Computed values

1T-HfSe2 (P-3m1), sheet, 4 layers by PBE+D3(BJ) -> theoretical band gap 0.34 eV; vs experiment: bulk HfSe2 (P-3m1): band gap = 1.13 eV